Relaxed structures from a DFT study of these cases:
- C on O's site with added H near the interface of amorphous HfO2 on amorphous InGa3Zn2O8
- C on O's site near the interface of amorphous HfO2 on amorphous InGa3Zn2O8

They can include metastable forms and reference structures, such as a clean host or a free molecule. Learned potentials proposed many of the starting structures, and made any amorphous part.

A periodic cell (CGa30HHf40In10O159Zn20, charge +7), relaxed in r2SCAN:
261
Lattice="11 0 0 0 11 0 0 0 25.96" pbc="T T T"
O 6.423 8.353 0.048
Ga 0.97 4.9 0.213
O 0.664 1.299 0.355
Ga 1.945 9.319 0.565
O 4.441 10.825 0.641
O 4.738 5.665 0.707
Zn 5.035 1.716 0.922
O 3.517 8.332 0.941
In 9.809 2.402 1.017
O 10.418 5.839 0.975
O 0.551 8.126 1.029
O 7.913 9.845 1.387
O 1.976 5.645 1.65
Zn 7.495 0.732 1.761
O 7.352 5.706 1.845
Zn 7.219 7.896 1.782
In 9.986 9.764 1.832
O 3.314 1.848 1.957
Zn 2.804 3.737 1.992
Zn 5.928 4.35 2.041
O 1.242 10.358 1.977
Ga 1.525 1.257 2.061
O 6.496 2.472 2.138
Ga 4.623 9.672 2.086
O 0.925 3.064 2.395
In 3.743 6.582 2.377
Ga 0.713 6.817 2.416
O 9.52 0.841 2.469
Ga 9.162 5.577 2.468
O 9.083 7.595 2.461
O 9.245 3.688 2.658
O 5.388 8.008 2.786
O 5.899 10.986 2.893
O 4.256 4.485 3.102
Zn 4.229 1.029 3.528
O 1.824 7.88 3.496
O 3.552 10.144 3.543
Zn 7.834 2.77 3.62
O 10.81 5.718 3.595
Ga 1.699 9.821 3.799
Ga 0.23 3.931 3.874
O 10.388 9.574 3.989
O 1.298 0.77 4.067
Ga 6.785 10.625 4.423
In 10.168 0.658 4.51
O 3.742 6.487 4.546
In 9.017 7.995 4.505
Ga 5.511 7.834 4.628
O 7.128 8.876 4.716
O 8.077 0.89 4.937
O 3.837 2.297 4.89
Ga 3.636 4.548 4.884
O 8.649 5.866 4.853
O 10.368 2.75 5.047
O 6.774 3.434 5.056
O 1.801 4.114 5.095
Ga 2.582 7.684 5.348
Ga 7.146 5.09 5.577
O 6.06 6.487 5.69
O 1.815 9.345 5.66
In 2.052 1.752 5.77
O 5.797 0.23 5.868
Zn 5.278 2.662 6.051
O 4.453 8.536 6.07
Zn 0.106 9.067 6.43
O 10.769 0.087 6.534
O 9.735 7.786 6.47
Ga 9.427 6.011 6.635
Ga 7.495 1.034 6.74
O 4.28 4.309 6.678
Ga 4.493 10.248 6.701
Ga 10.365 2.999 6.871
Zn 1.513 4.911 6.912
O 1.934 6.862 6.858
O 3.039 0.301 7.148
O 10.594 4.789 7.23
O 7.871 5.185 7.328
Zn 5.479 7.208 7.327
O 1.056 2.485 7.416
O 6.234 2.094 7.637
O 8.927 2.119 7.613
O 8.151 10.543 7.715
Ga 9.918 0.083 8.13
Ga 1.914 10.371 8.323
O 5.285 10.268 8.447
In 7.481 3.597 8.527
Ga 4.128 4.48 8.569
Ga 2.598 7.04 8.566
O 6.964 7.767 8.565
O 0.198 9.486 8.579
O 4.375 6.539 8.747
Ga 6.974 9.548 8.73
Zn 4.874 1.282 8.796
O 2.296 4.915 8.757
O 2.918 8.942 9.031
Zn 1.669 2.392 9.235
O 3.701 2.725 9.326
O 5.801 4.518 9.47
O 2.035 0.492 9.768
O 10.206 0.692 9.835
O 1.193 6.875 9.773
In 6.258 6.518 10.063
Ga 0.183 8.328 10.075
O 7.322 2.381 10.189
Ga 4.025 9.708 10.296
O 7.742 10.562 10.375
O 0.494 3.383 10.493
Ga 1.395 5.055 10.492
Ga 8.682 1.3 10.563
O 4.694 0.543 10.663
O 7.988 5.229 10.796
O 9.422 7.88 10.787
O 5.737 9.011 10.896
H 8.299 9.988 10.999
Zn 0.833 0.075 11.138
Zn 6.727 3.829 11.373
Ga 6.18 10.773 11.388
In 3.784 2.518 11.47
O 2.944 4.508 11.472
O 0.729 9.135 11.626
Ga 9.358 5.58 11.9
O 0.206 5.809 11.884
O 5.393 6.493 11.913
C 9.107 8.221 11.998
O 3.504 9.324 12.129
In 10.583 2.773 12.309
O 8.869 9.416 12.319
O 8.767 1.555 12.351
O 5.309 3.614 12.588
Ga 4.188 5.292 12.588
Zn 5.266 8.216 12.735
Ga 2 8.395 12.714
O 0.266 0.814 12.777
O 8.941 7.247 12.848
O 2.902 1.344 12.866
O 5.941 0.064 13.111
O 2.585 6.624 13.084
O 9.581 4.347 13.292
Zn 9.577 0.052 13.365
Zn 3.928 10.771 13.458
O 1.215 3.442 13.614
Hf 0.868 5.33 13.809
Hf 1.543 1.464 14.392
O 4.478 5.361 14.459
O 1.934 8.528 14.549
O 5.134 8.206 14.637
Hf 6.668 0.906 14.746
Zn 8.608 6.821 14.836
O 7.591 2.697 15.048
O 8.448 10.924 14.962
O 5.029 2.094 15.105
O 10.341 2.232 15.119
Hf 5.863 3.996 15.078
O 7.49 5.263 15.136
Hf 3.484 7.1 15.083
O 2.923 10.936 15.098
O 10.361 5.787 15.232
O 0.385 10.908 15.272
Hf 9.201 3.947 15.507
O 1.949 5.724 15.458
O 5.573 10.608 15.772
O 2.404 2.316 16.007
O 8.096 8.036 16.13
Hf 9.767 0.688 16.253
Hf 1.503 9.558 16.322
Hf 4.071 0.945 16.566
Hf 6.296 8.89 16.588
O 0.056 8.023 16.749
O 2.942 8.023 16.799
O 0.079 3.986 16.989
O 5.673 4.074 17.028
Hf 0.653 6.08 17.006
O 5.506 7.113 17.28
O 8.555 4.387 17.393
O 10.547 10.353 17.631
O 5.839 1.211 17.709
Hf 1.87 3.168 17.716
O 2.7 10.636 17.66
Hf 6.926 5.676 17.838
Hf 9.301 8.549 17.829
O 7.77 9.943 17.772
O 9.412 1.783 17.906
O 2.256 5.14 18.021
O 3.555 2.156 18.268
O 5.331 9.487 18.332
Hf 3.831 8.095 18.631
O 0.938 1.711 18.686
O 8.273 6.97 18.663
Hf 9.98 3.667 18.812
O 10.762 5.818 18.833
Hf 5.468 2.922 18.874
O 1.778 7.715 19.134
Hf 6.549 10.985 19.333
Hf 10.229 0.482 19.357
O 6.148 4.9 19.425
Hf 2.82 0.522 19.578
O 10.208 8.459 19.638
O 3.946 6.471 19.745
O 7.088 2.16 19.823
O 0.89 3.91 20.044
Hf 1.837 5.782 19.968
O 4.786 0.946 20.136
O 8.808 4.591 20.096
O 3.36 9.535 20.155
O 8.508 10.823 20.194
O 0.924 10.786 20.264
O 9.914 2.211 20.509
O 4.424 3.456 20.527
Hf 9.526 6.521 20.452
Hf 1.019 8.807 20.703
O 6.294 9.812 21.072
O 2.474 1.763 21.21
Hf 4.845 5.332 21.274
O 0.471 6.772 21.318
Hf 7.802 3.263 21.379
O 8.17 7.697 21.36
Hf 0.664 2.466 21.549
O 2.734 5.557 21.76
Hf 4.51 9.073 21.938
Hf 8.239 9.646 21.897
O 6.755 4.888 22.003
O 10.416 9.475 22.04
Hf 4.382 2.049 22.087
O 5.429 7.198 22.08
O 2.435 8.391 22.189
O 9.229 5.605 22.401
O 6.398 2.148 22.541
O 4.273 10.99 22.562
O 4.37 4.002 22.961
Hf 7.37 6.654 22.963
O 8.852 2.834 23.053
O 0.638 3.596 23.142
Hf 1.773 6.728 23.141
O 0.546 1.01 23.226
O 7.4 8.668 23.579
O 8.803 10.791 23.553
Hf 10.819 10.204 23.83
Hf 9.74 4.449 23.976
O 4.409 8.93 24.045
O 3.31 1.776 24.121
O 0.514 8.224 24.065
Hf 7.279 2.15 24.449
O 3.248 6.305 24.439
O 5.97 5.935 24.493
O 0.446 5.816 24.56
Hf 4.018 10.871 24.587
O 6.188 0.304 24.712
Hf 1.381 2.204 24.679
O 8.691 6.422 24.725
Hf 4.297 4.433 24.861
O 2.012 10.302 24.986
Hf 7.63 9.954 25.203
O 8.22 3.838 25.26
Hf 4.789 7.439 25.333
Hf 10.325 7.375 25.441
O 5.606 2.976 25.451
O 10.842 3.51 25.545
O 9.74 9.397 25.532
O 2.49 3.809 25.704
O 8.352 1.154 25.905
Zn 7.328 5.442 25.876

A periodic cell (CGa30HHf40In10O159Zn20, charge +5), relaxed in r2SCAN:
261
Lattice="11 0 0 0 11 0 0 0 25.96" pbc="T T T"
O 6.383 8.378 0.028
Ga 0.928 4.88 0.203
O 0.645 1.364 0.366
Ga 1.912 9.323 0.521
O 4.453 10.906 0.63
O 4.62 5.699 0.734
Zn 4.953 1.806 0.917
O 0.639 8.032 0.861
O 3.533 8.411 0.903
In 9.743 2.432 0.982
O 10.372 5.817 0.961
O 7.796 9.931 1.363
O 1.938 5.593 1.649
O 7.288 5.818 1.708
Zn 7.398 0.821 1.771
Zn 7.211 7.927 1.772
In 9.884 9.801 1.82
O 1.121 10.356 1.88
O 3.268 1.931 1.985
Zn 5.837 4.513 2.032
Ga 1.483 1.296 2.064
Ga 4.64 9.726 2.069
O 6.336 2.581 2.158
Zn 2.785 3.809 2.164
Ga 0.616 6.805 2.321
O 9.167 7.749 2.301
O 9.444 0.868 2.436
O 0.893 3.13 2.445
In 3.6 6.758 2.417
O 9.057 3.695 2.498
Ga 9.031 5.576 2.493
O 5.398 8.067 2.8
O 5.875 0.037 2.967
O 4.221 4.679 3.219
O 1.82 7.841 3.294
O 3.448 10.162 3.418
Zn 4.175 1.022 3.542
Zn 7.708 2.923 3.592
O 10.708 5.787 3.576
Ga 1.596 9.71 3.652
Ga 0.375 4.101 3.936
O 1.226 0.757 3.964
O 10.402 9.613 3.983
O 8.274 6.027 4.237
In 10.147 0.773 4.445
In 9.156 7.913 4.461
Ga 6.836 10.634 4.451
O 3.826 6.8 4.645
Ga 5.635 7.84 4.65
O 7.243 8.893 4.692
O 8.111 0.937 4.957
O 3.743 2.096 5.024
O 10.351 2.944 4.977
Ga 3.65 4.9 4.972
O 6.845 3.576 5.133
O 1.827 4.588 5.088
O 1.793 9.44 5.528
Ga 7.368 5.247 5.58
Ga 2.866 7.989 5.668
In 2.033 1.254 5.815
O 6.148 6.556 5.827
O 5.901 0.268 5.926
Zn 5.252 2.759 5.95
O 4.629 8.713 6.201
O 9.841 7.779 6.444
O 10.858 0.201 6.481
Zn 0.142 9.183 6.507
O 4.308 4.393 6.617
Ga 7.491 1.107 6.736
Ga 10.467 3.275 6.765
Zn 1.606 5.206 6.945
Ga 4.726 10.38 6.991
O 2.108 7.148 7.115
O 1.125 2.541 7.174
O 3.081 0.163 7.302
O 8.085 5.338 7.334
O 10.743 4.96 7.412
Zn 5.82 7.486 7.419
O 6.334 2.29 7.533
O 9.093 2.295 7.574
Ga 9.601 6.401 7.604
O 8.27 10.766 7.866
Ga 9.968 0.559 8.02
In 7.583 3.708 8.538
Ga 4.246 4.405 8.483
O 0.498 9.462 8.524
Ga 2.13 10.326 8.629
O 5.6 10.477 8.618
O 4.661 6.607 8.678
Zn 1.894 2.286 8.83
O 2.503 5.03 8.755
Ga 2.93 7.115 8.775
O 7.157 7.936 8.815
Zn 5.433 1.442 9.146
O 3.842 2.607 9.136
Ga 7.238 9.738 9.071
O 3.274 9.001 9.216
O 5.828 4.459 9.419
O 9.956 7.024 9.374
O 10.226 0.891 9.807
Ga 0.35 8.158 9.839
O 2.03 0.552 9.991
O 7.166 2.209 10.039
In 6.306 6.417 10.041
O 1.737 6.966 10.203
O 1.257 3.169 10.425
O 8.112 4.986 10.43
Ga 1.77 5.044 10.547
Ga 8.605 1.221 10.554
Ga 4.079 9.707 10.702
O 7.801 10.569 10.732
O 4.745 0.532 10.909
Ga 9.483 6.09 10.929
Zn 0.548 10.997 11.137
In 3.262 2.216 11.191
O 5.736 9.051 11.303
Zn 7.075 3.567 11.499
O 3.268 4.357 11.484
O 0.393 9.068 11.45
O 0.037 5.2 11.553
O 5.354 6.44 11.825
Ga 6.272 10.779 11.756
In 10.846 3.018 11.887
O 8.81 2.333 12.06
O 3.163 9.469 12.275
Ga 4.541 5.007 12.575
C 9.067 7.157 12.586
Ga 1.67 8.43 12.648
O 0.034 1.025 12.682
O 5.912 3.789 12.93
Zn 5.809 7.931 12.909
O 2.771 1.432 12.978
O 2.047 6.611 13.008
H 8.822 3.914 13.114
O 7.931 7.463 13.075
O 5.908 0.238 13.431
O 10.077 7.213 13.369
Zn 3.885 10.856 13.53
Zn 9.285 1.149 13.599
O 0.952 3.557 13.62
O 9.323 4.513 13.679
Hf 0.441 5.469 13.8
Hf 1.32 1.527 14.38
O 4.298 5.314 14.4
O 1.76 8.561 14.504
O 5.041 7.971 14.641
O 8.331 0.088 14.892
Hf 3.163 7.025 14.868
Zn 8.497 6.838 15.033
Hf 5.782 4.017 15.109
O 2.725 10.973 15.106
O 4.873 2.145 15.177
O 10.163 2.157 15.175
O 7.485 2.747 15.182
O 0.26 10.88 15.201
Hf 6.519 0.923 15.288
O 1.702 5.705 15.398
O 7.302 5.371 15.62
O 10.14 5.732 15.561
Hf 9.141 3.879 15.768
O 5.229 10.445 15.816
O 2.195 2.296 16.046
O 7.891 8.258 16.177
Hf 9.698 0.475 16.35
Hf 1.444 9.578 16.287
Hf 5.956 8.639 16.375
Hf 3.849 0.931 16.538
O 2.941 7.985 16.684
O 10.974 7.975 16.741
O 0.006 3.909 17.091
O 5.527 4.04 17.11
Hf 0.577 6.054 17.07
O 5.378 7 17.392
O 5.889 1.179 17.486
O 8.443 4.215 17.631
O 10.839 10.29 17.616
O 2.723 10.535 17.679
Hf 1.8 3.135 17.8
Hf 6.863 5.606 17.834
Hf 9.299 8.536 17.804
O 8.366 10.375 17.814
O 9.537 1.755 17.895
O 2.212 5.111 18.027
O 3.513 2.107 18.246
O 5.484 9.382 18.298
O 8.27 6.935 18.586
Hf 3.789 8.053 18.587
O 0.993 1.612 18.794
Hf 5.42 2.877 18.838
Hf 9.951 3.595 18.92
O 10.721 5.778 18.904
O 1.723 7.681 19.087
Hf 10.101 0.336 19.318
Hf 6.504 10.946 19.336
O 6.141 4.804 19.491
Hf 2.744 0.472 19.566
O 10.136 8.515 19.631
O 7.063 2.111 19.736
O 3.884 6.454 19.746
O 4.785 0.892 20.015
O 0.89 3.845 20.041
Hf 1.789 5.749 19.976
O 3.335 9.486 20.123
O 8.824 4.559 20.229
O 0.848 10.75 20.319
O 8.399 10.857 20.321
O 9.883 2.099 20.479
O 4.37 3.408 20.516
Hf 9.471 6.519 20.47
Hf 0.981 8.779 20.683
O 6.224 9.779 21.056
O 2.463 1.695 21.214
Hf 7.676 3.234 21.333
Hf 4.805 5.302 21.263
O 0.426 6.772 21.3
O 8.069 7.685 21.319
Hf 0.619 2.328 21.515
O 2.682 5.545 21.766
Hf 4.46 9.046 21.925
Hf 8.179 9.623 21.923
O 6.705 4.87 22.043
O 10.338 9.428 22.04
Hf 4.313 2.046 22.101
O 5.366 7.171 22.067
O 2.379 8.39 22.175
O 9.205 5.7 22.422
O 6.327 2.109 22.499
O 4.232 10.976 22.532
O 8.777 2.843 22.972
O 4.317 3.994 22.953
Hf 7.322 6.654 22.966
O 0.561 3.534 23.069
Hf 1.722 6.726 23.146
O 0.505 0.969 23.212
O 7.341 8.657 23.583
O 8.764 10.785 23.564
Hf 10.766 10.173 23.819
Hf 9.709 4.433 23.912
O 0.45 8.211 24.036
O 4.368 8.927 24.034
O 3.269 1.76 24.083
Hf 7.224 2.153 24.407
O 3.204 6.333 24.427
O 0.394 5.795 24.527
O 5.907 5.936 24.495
O 6.148 0.302 24.644
Hf 3.997 10.868 24.57
Hf 1.341 2.208 24.653
O 8.631 6.421 24.711
Hf 4.242 4.463 24.854
O 1.983 10.323 24.955
O 8.184 3.827 25.183
Hf 7.576 9.975 25.21
O 5.558 2.991 25.399
Hf 4.756 7.45 25.35
Hf 10.271 7.361 25.437
O 10.787 3.507 25.493
O 9.692 9.397 25.544
O 2.426 3.818 25.595
Zn 7.305 5.413 25.817
O 8.266 1.186 25.893

A periodic cell (CGa30HHf40In10O159Zn20, charge +7), relaxed in r2SCAN:
261
Lattice="11 0 0 0 11 0 0 0 25.96" pbc="T T T"
O 6.381 8.36 0.038
O 0.623 1.348 0.343
Ga 0.947 4.847 0.276
Ga 1.935 9.299 0.52
O 4.433 10.87 0.62
O 4.664 5.653 0.734
Zn 4.966 1.767 0.908
In 9.692 2.442 0.939
O 3.539 8.361 0.931
O 10.418 5.781 1.013
O 0.665 8.02 0.959
O 7.804 9.91 1.372
O 1.998 5.623 1.713
O 7.324 5.792 1.712
Zn 7.403 0.797 1.75
Zn 7.234 7.902 1.761
In 9.905 9.801 1.792
O 1.153 10.363 1.857
Ga 1.491 1.317 2.01
O 3.289 1.91 1.971
Zn 5.902 4.463 2.018
O 6.373 2.543 2.148
Ga 4.64 9.702 2.062
Zn 2.854 3.794 2.169
O 9.188 7.737 2.272
O 9.452 0.866 2.391
O 0.944 3.172 2.401
In 3.718 6.692 2.407
Ga 0.697 6.817 2.414
O 9.093 3.673 2.528
Ga 9.075 5.555 2.493
O 5.433 8.062 2.804
O 5.861 0.023 2.935
O 4.302 4.612 3.237
O 3.454 10.142 3.423
Zn 4.165 1.006 3.536
O 1.824 7.871 3.527
Zn 7.723 2.883 3.596
O 10.76 5.788 3.623
Ga 1.577 9.794 3.645
O 1.221 0.802 3.91
Ga 0.437 4.096 3.918
O 10.435 9.627 3.954
O 8.32 6.033 4.222
In 10.14 0.814 4.38
In 9.17 7.932 4.414
Ga 6.848 10.623 4.392
O 3.887 6.753 4.611
Ga 5.653 7.845 4.655
O 7.27 8.896 4.702
O 8.101 0.965 4.887
O 3.713 2.083 5.022
O 10.424 2.96 4.985
Ga 3.734 4.87 4.989
O 1.901 4.535 5.11
O 6.881 3.557 5.157
Ga 2.765 7.996 5.416
Ga 7.404 5.242 5.535
O 1.858 9.602 5.563
In 2.012 1.179 5.794
O 6.188 6.541 5.813
O 5.917 0.254 5.872
Zn 5.247 2.724 5.907
O 4.609 8.687 6.16
O 10.773 0.185 6.367
O 9.916 7.782 6.383
Zn 0.151 9.235 6.415
Ga 7.505 1.08 6.673
O 4.416 4.395 6.655
Ga 10.517 3.283 6.766
Zn 1.642 5.306 6.866
Ga 4.726 10.358 6.915
O 2.117 7.192 6.992
O 3.179 0.304 7.336
O 0.999 2.271 7.298
O 8.189 5.32 7.285
Zn 5.813 7.461 7.383
O 6.321 2.247 7.487
O 9.105 2.333 7.547
O 10.837 4.948 7.475
Ga 9.685 6.399 7.507
O 8.318 10.826 7.85
Ga 10.056 0.631 7.964
In 7.539 3.672 8.369
O 0.548 9.596 8.449
Ga 4.455 4.565 8.533
O 5.598 10.496 8.546
Zn 2.155 2.841 8.605
Ga 2.935 7.247 8.641
Ga 2.182 10.438 8.571
O 2.532 4.864 8.677
O 4.608 6.564 8.662
O 7.107 7.968 8.759
Ga 7.24 9.768 8.955
Zn 5.435 1.406 9.094
O 3.273 9.031 9.147
O 4.021 2.745 9.195
O 10.02 7.175 9.276
O 6.142 4.731 9.507
Ga 0.498 8.284 9.728
O 10.293 0.847 9.78
O 7.244 2.236 9.947
O 1.73 6.91 10.024
O 2.319 0.24 10.239
In 6.117 6.808 10.206
O 1.294 3.038 10.404
Ga 8.632 1.119 10.459
Ga 1.844 4.98 10.48
Ga 3.889 9.938 10.677
O 7.791 10.496 10.656
Ga 9.91 6.298 10.837
O 4.856 0.618 10.924
Zn 0.59 0.008 11.15
In 3.205 2.168 11.169
O 5.603 9.034 11.164
O 0.1 5.093 11.4
O 8.07 6.406 11.372
O 0.492 9.042 11.412
O 3.272 4.311 11.481
Zn 6.894 3.088 11.616
Ga 6.293 10.672 11.727
In 10.777 2.96 11.873
O 4.984 6.569 11.854
O 8.729 2.156 12.006
O 3.293 9.362 12.37
C 8.435 7 12.521
Ga 4.491 5.015 12.605
O 9.736 7.09 12.621
O 0.014 1.001 12.683
Ga 1.697 8.431 12.69
O 5.949 3.888 12.927
Zn 5.076 8.181 12.861
O 2.767 1.371 12.977
O 1.935 6.581 12.987
H 8.598 4.582 13.147
O 5.962 0.153 13.414
O 7.631 7.366 13.373
O 9.456 4.288 13.475
Zn 9.241 1.14 13.615
O 0.969 3.524 13.568
Zn 3.947 10.913 13.613
Hf 0.426 5.382 13.782
Hf 1.305 1.48 14.382
O 4.232 5.249 14.434
O 1.7 8.5 14.534
O 4.865 7.956 14.711
O 8.317 0.065 14.928
Hf 3.076 6.949 14.951
O 4.853 2.092 15.127
Hf 5.732 3.977 15.141
O 2.68 10.941 15.114
O 10.151 2.145 15.171
O 7.457 2.715 15.176
Zn 8.42 6.841 15.189
O 0.229 10.85 15.202
Hf 6.509 0.885 15.331
O 1.616 5.597 15.391
O 10.067 5.76 15.428
O 7.296 5.297 15.585
Hf 9.1 3.857 15.76
O 5.167 10.422 15.782
O 2.171 2.282 16.035
O 7.828 8.299 16.225
Hf 1.392 9.557 16.317
Hf 9.686 0.469 16.366
Hf 5.885 8.623 16.395
Hf 3.813 0.911 16.545
O 2.796 7.882 16.741
O 10.888 7.952 16.742
O 10.959 3.934 17.058
O 5.492 4.005 17.117
Hf 0.532 6.047 17.082
O 5.323 6.959 17.377
O 5.858 1.155 17.454
O 8.414 4.204 17.608
O 10.813 10.272 17.629
O 2.701 10.502 17.677
Hf 1.765 3.126 17.791
O 9.516 1.763 17.892
Hf 6.82 5.582 17.863
Hf 9.254 8.537 17.852
O 8.35 10.392 17.87
O 2.162 5.113 18.021
O 3.477 2.096 18.241
O 5.443 9.359 18.291
O 8.225 6.917 18.582
Hf 3.731 8.023 18.616
O 0.965 1.595 18.773
Hf 5.387 2.842 18.859
Hf 9.924 3.595 18.923
O 10.678 5.761 18.899
O 1.68 7.66 19.12
Hf 10.065 0.341 19.331
Hf 6.493 10.919 19.366
O 6.104 4.78 19.495
Hf 2.709 0.455 19.573
O 7.038 2.08 19.734
O 10.1 8.491 19.661
O 3.854 6.431 19.759
O 4.76 0.871 19.995
O 0.864 3.825 20.023
Hf 1.761 5.729 19.999
O 3.304 9.469 20.131
O 8.779 4.546 20.215
O 0.81 10.738 20.324
O 8.389 10.854 20.366
O 9.856 2.103 20.483
O 4.346 3.387 20.526
Hf 9.449 6.496 20.491
Hf 0.951 8.765 20.72
O 6.212 9.753 21.058
O 2.44 1.683 21.211
Hf 7.666 3.205 21.345
Hf 4.785 5.281 21.288
O 0.404 6.741 21.319
O 8.047 7.659 21.325
Hf 0.596 2.309 21.528
O 2.664 5.519 21.781
Hf 4.442 9.022 21.933
Hf 8.183 9.593 21.945
O 6.693 4.844 22.044
Hf 4.293 2.029 22.111
O 5.351 7.147 22.08
O 10.343 9.377 22.079
O 2.362 8.365 22.192
O 9.19 5.67 22.427
O 6.312 2.084 22.498
O 4.214 10.958 22.525
O 8.761 2.838 22.991
O 4.309 3.975 22.964
Hf 7.318 6.627 22.977
O 0.554 3.53 23.069
O 0.497 0.956 23.22
Hf 1.714 6.698 23.177
O 7.337 8.627 23.596
O 8.774 10.748 23.58
Hf 9.714 4.427 23.936
Hf 10.783 10.145 23.851
O 4.362 8.909 24.037
O 3.264 1.753 24.086
O 0.473 8.185 24.103
Hf 7.215 2.129 24.407
O 3.212 6.304 24.441
O 5.92 5.913 24.5
O 6.142 0.278 24.641
Hf 1.333 2.208 24.649
O 0.408 5.773 24.576
Hf 3.991 10.856 24.564
O 8.665 6.393 24.731
Hf 4.242 4.436 24.869
O 1.982 10.296 24.953
O 8.212 3.781 25.236
Hf 7.578 9.955 25.216
Hf 4.766 7.432 25.338
O 5.566 2.967 25.404
O 10.804 3.502 25.5
Hf 10.293 7.327 25.506
O 2.438 3.8 25.647
O 9.708 9.369 25.566
Zn 7.318 5.39 25.818
O 8.259 1.143 25.873
